[rev-vdW-DF2//r2SCAN+rVV10] initially bare Ir(111), after adsorbing 23.6 O per nm², reaction 1/2 O2(g) → O(surface), 0.76 nm² cell (remark: r2SCAN+rVV10 missed its lab check; a rebuilt layer, which a real surface needn't reach; r2SCAN+rVV10's magnetism here may be an artefact): mean ΔE_rxn from zero up to this coverage = -1.12 eV, mean reaction energy between 15.7 nm⁻² and this coverage = -0.91 eV
[r2SCAN-D4//ωB97X-D3(BJ)] gas-phase ion-pair formation e⁻ + InH(NMe2) → InH⁻ + NMe2⁺ (rearranged) + e⁻ (remark: not checked against measurements): thermochemical threshold at 0 K = 6.63 eV
[HSE06 ΔSCF] (100)-oriented orthorhombic Hf0.5Zr0.5O2 on amorphous SiO2, Si atom (bonded to 3 O at 1.63 to 1.70 Å and 1 Si at 2.40 Å; 1.3 Å from the defect's centre; 0.7 Å into the amorphous SiO2 from the interface) at an O vacancy (charge 0; 1.9 Å into the amorphous SiO2 from the interface) in a stack (remark: atoms' shifts narrowly missed their lab check; one small model of the interface; the alloy is an ordered stand-in; the frozen core made Si's shifts 12% too large in test molecules): EB − ⟨EB⟩ for Si 2p (average taken inside the amorphous SiO2 without the defect) = -0.56 eV
[transition-state theory with Eckart tunneling on PBE0-D3(BJ)//ωB97X-D3(BJ)] the gas-phase oxidative addition NbCp(CO)3 + CH4 → NbH(CH3)Cp(CO)3 (remark: the same calculation in ωB97M-V missed its lab check on rates; part of the path wasn't followed, so the barrier may be higher; may be far slower at low pressure): base-10 logarithm of the limiting high-pressure rate constant k∞ in cm³ molecule⁻¹ s⁻¹ at 100 °C = -20.6, base-10 logarithm of the limiting high-pressure rate constant k∞ in cm³ molecule⁻¹ s⁻¹ at 200 °C = -19.0, base-10 logarithm of the limiting high-pressure rate constant k∞ in cm³ molecule⁻¹ s⁻¹ at 300 °C = -17.8, base-10 logarithm of the limiting high-pressure rate constant k∞ in cm³ molecule⁻¹ s⁻¹ at 400 °C = -17.0
[DFT-r2SCAN] amorphous In-Ga-Zn oxide (In:Ga:Zn = 3:2:1), In atom (bonded to 6 O; 3.47 Å from the defect) at interstitial H (charge -1; as H on metal; nearest metals In at 1.8 Å, Ga at 2.4 Å, Ga at 2.9 Å, In at 2.9 Å and Zn at 3.0 Å) (remark: such values missed their lab check, which had only other elements; a learned potential made the glass; usually not the lowest form at this charge): ¹¹⁵In quadrupolar coupling constant C_Q = -160 MHz, ηQ = 0.44
[RPBE ΔSCF on r2SCAN+rVV10 geometries] clean Cu(111) surface, C atom (bonded to 2 H, N and C; one of 2 alike) of intact adsorbed HNEt2, coverage 1.14 × 10¹⁴ cm⁻² (remark: not checked against measurements; the hole is probably overscreened in this small cell): core-level C 1s binding-energy shift (relative to C bonded to 2 H, N and C in gaseous HNEt2, after adding the adsorbate-free surface's work function) = -0.77 eV
[DFT-PBEsol] Ni (space group Fm-3m, cubic), (11 -1 1) surface, unreconstructed (100) vicinal (remark: not checked against measurements): specific surface energy = 2.71 J m-2
[r2SCAN on r2SCAN+rVV10 geometries] surface-hydroxylated (0001) α-Al2O3 (areal density of bridging OH = 15.3 nm⁻²), Cl atom (bonded to W; accepting an H bond from O) of intact adsorbed WOCl4, coverage 0.73 × 10¹⁴ cm⁻² (remark: a bond of the surface opens): net Bader charge of the chlorine atom in the ground state = -0.64 e, atoms-in-molecules (AIM) charge on Cl with the core vacancy present and its charge counted = 0.04 e, change in adsorbate Bader electron population from the ground state to the core-hole state (overestimates electron transfer) = 0.15
[r2SCAN+rVV10] Zn2SiO4 glass, reaction Zn-O + H2 → Zn-H + H-O of one molecule with one Zn-O bond, site picked for a low product: 2.01 Å bond, attacked Zn coordinated by 5 O, leaving O coordinated by 1 Si and 2 Zn at 95°, 140° to the bond (remark: a learned potential made the glass): ZPE correction to the energy of the reactant complex (relative to the isolated molecule and pristine glass) = 0.11 eV
[r2SCAN on HSE06 geometries] β-Ga2O3, tantalum atom occupying a gallium lattice site, charge +1, spin 1/2, on the Ga site with 6 O at a mean 2.00 Å, about Cs symmetry, nucleus: Ga with 6 O at 1.91 to 2.08 Å, 3.14 Å from the atom with the most spin, mean of 2 alike (remark: sensitive to the k-mesh; the isotropic part lacks core polarization; in a test radical the isotropic part was over 25% off the all-electron value): ⁶⁹Ga isotropic hyperfine coupling = 437 MHz, anisotropic part (A∥ − a_iso)/2 of the ⁶⁹Ga hyperfine interaction = 2.69 MHz
[DFT-r2SCAN] Ta4N5 (tantalum nitride) (space group I4/m, tetragonal), indium atom occupying a tantalum lattice site (remark: not checked against measurements): heat of solution of indium (references: bulk In and bulk Ta) = 4.25 eV
[LAK on r2SCAN geometries] amorphous In-Ga-Zn oxide (In:Ga:Zn = 2:3:1), In atom (bonded to 5 O; 2.89 Å from the defect) at interstitial H (charge +1; as a hydroxyl; nearest metals Ga at 2.3 Å, In at 2.6 Å, In at 2.7 Å, In at 2.9 Å and In at 2.9 Å) (remark: such values missed their lab check, which had only other elements; a learned potential made the glass): ¹¹⁵In quadrupolar coupling constant C_Q = 213 MHz